Computed values

(21$\bar{3}$0) 180° domain wall in wurtzite GaN, IDB* model, kink interval 2½ cells, step mechanism: kink motion, biaxial strain (in the plane perpendicular to the polarization axis): +2% by DFT (PBEsol) (remark: not checked against measurements) -> DW energy 320.4 mJ/m², energy barrier for domain-wall motion by one step, per unit area 172.2 mJ/m², polarisation change across the domain wall 253.0 μC/cm²
gas-phase reaction SiH2Cl2 → SiCl2 + H2 by CCSD(T)//PBE0-D3(BJ) (remark: the same calculation in ωB97M-V missed its lab check) -> ΔH‡ (298 K), one step 307.5 kJ/mol
wurtzite-type Ga$_{0.75}$Sc$_{0.25}$N containing O at 12.5% of anion sites and charge-balancing cation vacancies at 4.17% of cation sites, zero external stress, random alloy modelled by one Ga$_{34}$Sc$_{12}$N$_{42}$O$_6$ SQS by DFT (PBEsol) (remark: the same calculation in r2SCAN+rVV10 missed its lab check) -> ε∞ (E ⊥ c) 5.80, ion-clamped dielectric constant parallel to c 5.86
ferroelectric Pca2_1 Hf$_{0.5}$Zr$_{0.5}$O$_2$(001) film sandwiched between Mo(110) electrodes under short-circuit conditions, 8 cation planes thick, ordered alloy, bcc Mo strained to fit the film, abrupt single-domain model, polarization counted from cubic fluorite, with 1/2 O added for each outermost cation at its top interface, polarized away from the top interface, at the interface that the polarization points away from by r²SCAN+rVV10 (remark: not checked against measurements) -> interfacial separation (outermost film cations to first electrode plane) 3.02 angstrom, buckling of the interfacial electrode plane 0.36 angstrom, total Bader charge in the interface-side half of the electrode slab 6.59 e/nm², average net charge on the film's outermost oxygen atoms from Bader analysis -1.23 e, largest outward offset of the film's O from its terminal cation layer 1.79 angstrom
wurtzite BeO with Zn on 8.33% of the cation sites, stress-free, one quasi-random Be44Zn4O48 cell by r2SCAN meta-GGA (remark: not checked against measurements) -> a-axis lattice parameter 2.740 angstrom, c-axis length 4.442 angstrom
amorphous InGaZnO4, In atom (bonded to 6 O; 2.92 Å from the defect) at interstitial H (charge -1; as a hydroxyl; nearest metals Zn at 2.5 Å, Zn at 2.6 Å, In at 2.6 Å, In at 2.8 Å and Ga at 2.9 Å) by r2SCAN meta-GGA (remark: not checked against measurements; a learned potential made the glass; metals trap two of the electrons, and in HSE06 such forms are almost never as stable as charge +1; includes a lasting rearrangement of the glass; without the cell's charged background, about 0.2 eV higher per unit of positive charge; with the core hole its sign may differ) -> In 1s binding energy shift in the initial-state approximation, relative to the In mean in the pristine film -0.15 eV, change in the atom's initial-state In 1s binding energy on introducing the defect -0.10 eV
gas-phase electron-impact dissociative ionization e + AlH(OH) → AlH⁺ + OH + 2e by PBE0-D3(BJ)//ωB97X-D3(BJ) (remark: not checked against measurements) -> minimum energy thermochemically required for the reaction at 0 K 12.16 eV
amorphous TiO$_2$ with 4.1 OH/nm², reaction O-H* + MoO2Cl2 → O-MoO2Cl* + HCl at a full inhibitor layer of butanethiol (bound by BuSH + OH* → C4H9S* + H2O; 2.7 per nm²), 1.46 nm² surface unit cell, gas-phase pressure of 10 Pa by transition-state theory on rev-vdW-DF2//r²SCAN+rVV10 (remark: not checked against measurements; an unconfirmed saddle; one patch of a glass that a learned potential made; with estimated vibrations) -> Arrhenius activation energy of the reaction from the adsorbed state at 400 °C 0.67 eV, log10 of the rate constant from the adsorbed state in s⁻¹ at 400 °C 8.2, log10 k$_r$ (reverse reaction, k$_r$ in s⁻¹) at 400 °C 12.7, log10 of the probability of reaction per gas-surface collision at 400 °C -1.4
pair of neutral O and Ag atoms in vacuum, lowest state found, E(AB) − E(A) − E(B) by scalar-relativistic MP2 (remark: not checked against measurements) -> interatomic potential energy U(r) at r = 1.1 Å 29.79 eV, interatomic potential energy U(r) at r = 1.2 Å 17.10 eV, interatomic potential energy U(r) at r = 1.3 Å 9.278 eV, interatomic potential energy U(r) at r = 1.4 Å 4.609 eV, interatomic potential energy U(r) at r = 1.5 Å 1.761 eV, interatomic potential energy U(r) at r = 1.6 Å 0.020 eV
4H-SiC [P6$_3$mc], Be incorporated on the C sublattice (Be$_\text{C}$), 4H phase, k site of the C sublattice, net charge +4, off-center relaxation of Be to a vacancy–interstitial-type geometry, N$_{def}$ = 1 x 10^20 cm^-3, no phonon scattering by free electrons or holes, RTA solution at T = 300 K by HSE06 (partly with r²SCAN force constants) + T-matrix and Boltzmann transport (remark: the same calculation in r2SCAN missed its lab check on dopants that give free carriers; the defect's scattering is probably a little low; from a small supercell, whose images affect the defect strongly) -> ν at 50% cumulative κ$_L$ 2.6 THz, phonon mean free path at 50% cumulative thermal conductivity 2100 nm
WN [Pm$\bar{3}$m], F interstitial (F$_\text{i}$), F on the N site with the host atom pushed off it, p(HF) = p(H$_2$) = 1 bar, assuming no compound formation by PBEsol on rescaled r²SCAN geometries (remark: not checked against measurements; the lowest interstitial has a host atom off its site, which may take a high barrier to reach; in the undisturbed crystal it would dissolve less, bind to vacancies much more strongly and perhaps move faster) -> common logarithm of the equilibrium F-to-host atom ratio in solid solution at 100 °C -31.8, common logarithm of the equilibrium F-to-host atom ratio in solid solution at 400 °C -19.5, common logarithm of the equilibrium F-to-host atom ratio in solid solution at 800 °C -13.8
the reaction PFO* → PF* + O* on Rh(211) by RPBE//rev-vdW-DF2 (remark: the barrier may be too low, as DFT didn't follow the whole path) -> reaction barrier measured from the adsorbed reactant 0.84 eV
aqueous conversion of [Co(C3H5NO2S)(H2O)3] (octahedral, quartet, ligand bound by 1 amine N, 1 carboxyl O and 1 thiol S) to [Co(C3H5NO2S)(H2O)4] (octahedral, quartet, ligand bound by 1 amine N and 1 thiol S), balanced by liquid water; ligand, in any protonation state: L-cysteinate by ωB97M-V/SMD//B3LYP-D4 with no outer waters (remark: not checked against measurements) -> ΔG⦵ at 25 °C 17.7 kJ/mol
gaseous ScMe, name: methylscandium by binary-encounter-Bethe (BEB) theory on Hartree-Fock orbitals with an ωB97M-V threshold (remark: not checked against measurements; its ionization threshold is unsure; Hartree-Fock's electronic state may differ from DFT's; spin-contaminated) -> total electron ionization (EI) cross-section maximum 8.31 Å², electron energy E$_{max}$ at peak ionization cross section 56 eV
amorphous Al$_2$O$_3$ with 7.2 OH/nm², reaction Mo(CO)6 → Mo(CO)5* + CO at a full inhibitor layer of 2,2,6,6-tetramethyl-3,5-heptanedione (enol) (bound by Hthd + OH* → C11H19O2* + H2O; 1.8 per nm²), 1.11 nm² surface unit cell, gas-phase pressure of 10 Pa by transition-state theory on ωB97M-V//r²SCAN+rVV10 (remark: not checked against measurements; a structure isn't fully relaxed; from a constrained structure, not a true saddle; one patch of a glass that a learned potential made; the final products' energy is unknown; the slab has a lower form; with estimated vibrations) -> base-10 logarithm of the per-site net rate in s⁻¹ at 150 °C, assuming no competing reactions -51.6, base-10 logarithm of the per-site net rate in s⁻¹ at 250 °C, assuming no competing reactions -41.8, base-10 logarithm of the per-site net rate in s⁻¹ at 350 °C, assuming no competing reactions -35.1
amorphous oxide with a metal composition of In:Ga:Zn = 1:2:1, O atom (bonded to 1 In and 2 Ga; 3.18 Å from the defect) at an O vacancy holding one H (charge -1; as H on metal; the missing O was bonded to 3 Ga; nearest metals Ga at 1.4 Å, Zn at 2.0 Å, Ga at 2.3 Å, Zn at 3.0 Å and Ga at 3.2 Å) by r2SCAN meta-GGA (remark: not checked against measurements; a learned potential made the glass; metals trap two of the electrons, and in HSE06 such forms are almost never as stable as charge +1; without the cell's charged background, about 0.2 eV higher per unit of positive charge; with the core hole its sign may differ) -> O 1s binding energy shift in the initial-state approximation, relative to the O mean in the pristine film -0.54 eV, change in the atom's initial-state O 1s binding energy on introducing the defect -0.29 eV
Ru(C6H6)(chd) adsorbed on Ru(0001) precovered with 5.0 O per nm², 1.59 nm² cell, chd: 1,3-cyclohexadiene by rev-vdW-DF2 -> Bader charge on the adsorbate (net) 0.18 e, ΔΦ (after minus before adsorption) -1.39 eV, highest adsorbate normal-mode frequency (harmonic approximation) 3108 cm⁻¹
the (102)[010] symmetric tilt grain boundary in β-Sn by RPBE (remark: the same calculation in r2SCAN missed its lab check; a lower structure may exist; may depend on the cell's size; sensitive to the k-points) -> excess energy of the grain boundary per unit area 0.184 J m⁻²
amorphous SiO$_2$ with 4.1 OH/nm², reaction O-H* + Mo(PhEt)2 → O-Mo(PhEt)(PhEt·H)* (Mo(PhEt)2 = bis(ethylbenzene)molybdenum) at a full inhibitor layer of acetic acid (bound by AcOH + OH* → C2H3O2* + H2O; 3.4 per nm²), less one molecule per cell,, 1.45 nm² surface unit cell by HSE06-D3(BJ)//r²SCAN+rVV10 (remark: not checked against measurements; one patch of a glass that a learned potential made; the slab has a lower form) -> reaction energy to the adsorbed products, relative to the separated reactants 0.89 eV
pair of neutral Si and Au atoms in vacuum, lowest electronic state found, classical scattering, repulsive part of the potential, vs. center-of-mass energy by scalar-relativistic LDA (remark: not checked against measurements) -> momentum transfer cross-section σ$_{mt}$ at a collision energy of 100 eV 3.95 Å², momentum transfer cross-section σ$_{mt}$ at a collision energy of 300 eV 2.51 Å², momentum transfer cross-section σ$_{mt}$ at a collision energy of 1000 eV 1.32 Å², momentum transfer cross-section σ$_{mt}$ at a collision energy of 3000 eV 0.669 Å²
AlN(0001), with NH2 on three in four of the top Al atoms and NH3 on the rest, surface N atom (bonded to 2 H and N; accepting an H bond from N, donating an H bond to F; 1.1 Å above the adsorbate-free surface's top heavy atom) beside reacted F2 (split into HF (with H from the slab, with no bond to the surface) and F (on Al)), coverage 1.00 per nm² by r²SCAN ΔSCF on r²SCAN+rVV10 geometries (remark: its lab check passed, but had no case like this; the slab has an unscreened polarization field; the slab's own field lowers the top's lines by roughly 0.55 eV against the substrate's; other products may be lower) -> N 1s BE (vs. E$_{vac}$ of the adsorbate-free surface, one-point calibration to experiment) 404.35 eV, nitrogen 1s core-electron binding energy shift (ΔCEBE) from the same level in the substrate 3.65 eV, N 1s initial-state shift vs. the substrate line 2.18 eV
interstitial H near the interface of Si$_{0.75}$Ge$_{0.25}$ strained to Si(001), site 4.1 Å into the Si$_{0.75}$Ge$_{0.25}$ layer from interface 1, +1 charge state bonded to 1 Ge + 1 Si, -1 charge state bonded to 1 Si by HISS (remark: one site in one model; shallow levels aren't counted) -> stable charge state at the VBM of Si$_{0.75}$Ge$_{0.25}$ 1 e, stable charge state for the Fermi level at the Si$_{0.75}$Ge$_{0.25}$ conduction band minimum -1 e
perovskite CaTiO$_3$:Sc,Nb (1 Sc_Ti + 1 Nb_Ti per 8 f.u.), 0 K clamped monodomain response, lowest-energy atomic arrangement found, zero-stress geometry in P1, axes a$_{pc}$ ≤ b$_{pc}$ ≤ c$_{pc}$ by DFT (PBEsol) (remark: the same calculation in r2SCAN+rVV10 missed its lab check; the cell is polar, so this may be a frozen ferroelectric's response; r2SCAN+rVV10 overestimates undoped CaTiO3's permittivity) -> minimum principal static relative permittivity 102, intermediate principal static relative permittivity 215, largest principal zero-frequency dielectric constant 319
Pca2_1 HfO$_2$ (001) slab in vacuum (8 cation layers), P along c, adsorption of 1 OH⁻ on the P+ surface and 1 H⁺ on the P− surface per 26 Å² by PBEsol on r²SCAN+rVV10 geometries (remark: not checked against measurements; rough, as the bare film leaves this phase) -> H$_2$O uptake energy of the bare film, normalised to the number of charge pairs placed on its faces (negative if favourable) -0.545 eV
t-Hf$_{0.5}$Zr$_{0.5}$O$_2$ (101) slab in vacuum (P42/nmc, 5 cation layers), indices defined for lattice constants 3.6, 3.6, 5.2 Å, hafnium and zirconium occupying alternate planes, double-sided adsorption with 1 NH$_3$ per side in a 45 Å² cell by r²SCAN on r²SCAN+rVV10 geometries (remark: not checked against measurements; it may have no barrier to the lower form; only metastable) -> γ$_{surf}$ (mean of both faces, relative to the crystal and free NH3 at 0 K) 0.83 J m⁻², total energy referenced to the bulk monoclinic (P21/c) crystal and isolated NH$_3$ molecules at T = 0 K 347.2 meV per cation, mean NH$_3$ uptake energy per molecule, relative to the adsorbate-free film (negative if downhill) -1.260 eV
5-layer stack of MoS2 in AbA BcB AbA BcB CbC stacking, site letters run upward through the stack, cations lowercase and anions uppercase by optB86b-vdW (remark: not checked against measurements) -> site-averaged electrostatic potential difference φ_2 − φ_1 (layers indexed bottom to top) -48.8 mV, site-averaged electrostatic potential difference φ_3 − φ_2 (layers indexed bottom to top) 56.7 mV, site-averaged electrostatic potential difference φ_4 − φ_3 (layers indexed bottom to top) -58.5 mV, site-averaged electrostatic potential difference φ_5 − φ_4 (layers indexed bottom to top) -9.2 mV
fluorinated wurtzite ZnO(10-10), with 11.9 F per nm², reaction Zn* + 2 F* + 2 HCOOH(g) → Zn vacancy + Zn(HCOO)2(g) + 2 HF(g) at a top Zn atom (originally bonded to 4 F and 1 O), 1.34 nm² cell by rev-vdW-DF2//r²SCAN+rVV10 (remark: r2SCAN+rVV10 missed its lab check on which materials etch; the surface is metastable, as it has a lower form) -> overall ΔE per removed atom 1.87 eV
gaseous Zn(GeH3)Cl, name: chloro(germyl)zinc by binary-encounter-Bethe (BEB) theory on Hartree-Fock orbitals with an ωB97M-V threshold (remark: not checked against measurements) -> total electron-impact ionization cross section Q$_{ion}$(100 eV) 9.88 Å², total electron-impact ionization cross section Q$_{ion}$(200 eV) 7.75 Å², total electron-impact ionization cross section Q$_{ion}$(500 eV) 4.67 Å², total electron-impact ionization cross section Q$_{ion}$(1000 eV) 2.90 Å²
B3-type AlN with Sc at 45.8% cation-site occupancy, zero external stress, random alloy modelled by one Al$_{26}$Sc$_{22}$N$_{48}$ SQS by DFT (PBEsol) (remark: not checked against measurements) -> relative energy with respect to the wurtzite phase 127.7 meV per formula unit
an extra H atom in amorphous Ta2N, mean over cells by r²SCAN on a learned potential's geometries (remark: a learned potential made the glass) -> mean hop length along the easiest endless path 1.4 Å
a free-standing (010) film of 10 cation layers cut from β (C2/m) Ga2O3, indexed on a 12.2 × 3.0 × 5.8 Å cell, with 2 H2O taken up on each face per 69 Å² cell by r²SCAN+rVV10 (remark: not checked against measurements) -> mean bond distance from surface O to its 2 nearest-neighbor cations 1.82 angstrom, mean net Bader charge of surface O coordinated to 2 metal atoms -1.26 e, mean bond distance from surface O to its 3 nearest-neighbor cations 1.91 angstrom, mean net Bader charge of surface O coordinated to 3 metal atoms -1.28 e, average M–OH bond length for surface OH coordinated to 1 cation 1.81 angstrom, mean Bader charge of surface μ_1-OH -0.63 e
the gas-phase dissociative ionization e⁻ + Ru(allyl)I(CO)3 → Ru(allyl)(CO)3 + I⁺ + 2 e⁻ by B2GP-PLYP-D3(BJ)//ωB97X-D3(BJ) (remark: not checked against measurements; includes a large, rough spin-orbit shift) -> minimum energy thermochemically required for the reaction at 0 K 12.81 eV